Formula	System	Theory	Mean In-N bond length [Å]	Shortest intermolecular N-H contact [Å]	Shortest intermolecular C-H contact [Å]	Shortest intermolecular B-H contact [Å]	Shortest intermolecular In-C contact [Å]
solid In(C15H22BN6) (C15H22BN6 has SMILES Cc1cc(C)n([BH-](n2nc(C)cc2C)n2nc(C)cc2C)n1)	molecular crystal, space group Pnma, 4 formula units per primitive cell	rev-vdW-DF2	2.395	2.55	2.72	3.01	4.00